Computed values

formula	symmetry	system	theory	result
nickel monosilicide (NiSi)	Pmmn	-	r²SCAN+rVV10	DOS within ~0.2 eV of EF 0.255 states/eV per atom; avg. Fermi velocity vF 6.150 10⁵ m/s
La₃Pt₂NiZnSn₂	Amm2	(010) facet, 12.9 Å slab	r²SCAN+rVV10	DOS within ~0.2 eV of EF 0.660 states/eV per atom